Measurements on unstrained Rb2SiF6 (Fm-3m) find a refractive index of 1.3534 (at 589 nm). When cubic Rb₂SiF₆ (+1% [001] uniaxial strain, lateral dimensions fixed) is calculated with r2SCAN, the lowest optical phonon frequency at Γ (imaginary shown as negative) is 78.32 1/cm, the orientationally averaged electronic relative permittivity εr,∞ is 1.877, the orientationally averaged refractive index in the long-wavelength limit is 1.370 and the double refraction (ne − no) is 0.000.
When ZnCr₂O₄ [I4₁/amd, tetragonal] is calculated with PBEsol, the lowest optical phonon frequency at Γ (imaginary shown as negative) is 130.9 1/cm.
We ran MACE-MPA-0 (machine-learned potential) on YScAl₂N₄ [Pmmm, orthorhombic] and found that its lowest optical phonon frequency at Γ (imaginary shown as negative) is -283.9 1/cm.
We ran MACE-MPA-0 (machine-learned potential) on Ru3IrO8 [P2/m] and found that its lowest optical phonon frequency at Γ (imaginary shown as negative) is 100.5 1/cm.
When WHf2SiO8 [Imm2] is calculated with PET-OMat-S (machine-learned potential), the lowest optical phonon frequency at Γ (imaginary shown as negative) is -225.6 1/cm.
We ran PBE+D3(BJ) on trigonal Se [P3221] (-0.8% biaxial strain in the (10-10) plane) and found that its lowest optical phonon frequency at Γ (imaginary shown as negative) is 129.5 1/cm.
We ran PBE on VCrN2 [P63/mmc] (remark: doubtful) and found that its lowest optical phonon frequency at Γ (imaginary shown as negative) is 188.6 1/cm.
When MgAuAl [F4̄3m, cubic] is calculated with PBE, the lowest optical phonon frequency at Γ (imaginary shown as negative) is 185.3 1/cm.
We ran PET-OMat-S (machine-learned potential) on Cd₂WGeO₆ [R3, rhombohedral] and found that its lowest optical phonon frequency at Γ (imaginary shown as negative) is 70.33 1/cm.
When In2AlAs2Sb [P3m1] (at 2 GPa) is calculated with SevenNet-0 (machine-learned potential), the lowest optical phonon frequency at Γ (imaginary shown as negative) is 33.41 1/cm.
We ran PET-OMAD-S+D3(BJ) (machine-learned potential) on Mg₃STe₂ [P3m1, trigonal] and found that its lowest optical phonon frequency at Γ (imaginary shown as negative) is 27.69 1/cm.
We ran PET-MAD-S 1.6 (machine-learned potential) on alpha-Ta₂C (+1.2% biaxial strain parallel to (0001)) and found that its lowest optical phonon frequency at Γ (imaginary shown as negative) is 106.0 1/cm.
When Ag₂ZnSnTe₄ [I4̄2m, tetragonal] is calculated with PBE, the lowest optical phonon frequency at Γ (imaginary shown as negative) is 30.93 1/cm.
We ran PBE+D3(BJ) on LuOI [P4/nmm, tetragonal] (-2% biaxial strain parallel to (001)) and found that its lowest optical phonon frequency at Γ (imaginary shown as negative) is 55.48 1/cm, its orientationally averaged electronic relative permittivity εr,∞ is 5.156, its orientationally averaged refractive index in the long-wavelength limit is 2.271 and its double refraction (ne − no) is -0.215.
When SiC [Pmma, orthorhombic] is calculated with PBE, the lowest optical phonon frequency at Γ (imaginary shown as negative) is 243.1 1/cm.
When trigonal Te [P3₁21, trigonal] is calculated with LDA, the lowest optical phonon frequency at Γ (imaginary shown as negative) is 78.36 1/cm.